| compound | case | functional | Bader partial charge on the reacting W atom in the transition-state structure [e] | Bader partial charge on the reacting O atom in the transition-state structure [e] | Bader partial charge on the reacting Mo atom in the transition-state structure [e] | Bader partial charge on the reacting F atom in the transition-state structure [e] |
|---|---|---|---|---|---|---|
| clean W(110) surface | reaction [C2H5O]* + MoF6 → F* + [C2H5O]MoF5 at a full inhibitor layer of ethanol (bound by EtOH → C2H5O* + ½ H2; 6.7 per nm²), 1.48 nm² cell | r2SCAN+rVV10 | 0.29 | -1.18 | 2.14 | -0.70 |